Calculated properties

Compound & Space group & System & Method & Electron effective mass m* [m_0] \\
\hline
Sn4AtI7 & Cm & - & HSE12 & 0.31 \\
As2 Br1 Cl1 Sr4 & P$\bar{1}$, triclinic & P = 3 GPa & r2SCAN meta-GGA & 0.35 \\